In4Se3S in Cm, sheet, 2 layers by PBE+D3(BJ) => cleavage energy 0.3 J m-2
NbSeSBr2 in C2/m, sheet, 2 layers by MACE-MPA-0+D3(BJ) (machine-learned potential) => cleavage energy 0.4 J m-2
MnPS₃ (manganese phosphorus trisulfide) in #12, 2D sheet, 2L by r2SCAN+rVV10 (remark: not the ground state) => cleavage energy 0.3 J m-2
In2TeSe in Cm, sheet, 2 layers by r2SCAN+D3(BJ) => cleavage energy 0.3 J m-2